Calculated properties

[HSE06+D3(BJ)] GaAlMg3Se6 [R3m]: computed band gap = 0.64 eV